Computed values

Within r²SCAN+rVV10, a surface Ta atom (bonded to 10 Ta, and to 2 C and Mo of the adsorbate; level with the adsorbate-free surface's top heavy atom) beside the adsorbed product of the step Mo(CO)6 → Mo(CO)5* + CO* on bare Ta(110) surface (adsorbate coverage of 0.81 per nm²) (remark: the product may have lower forms) is found to have a min. Ta-Ta bond distance of 2.75 Å, a d_max(Ta–Ta) of 3.64 Å, a Ta(surface)-C(adsorbate) bond distance of 2.11 Å and a Ta(surface)-Mo(adsorbate) bond distance of 2.72 Å.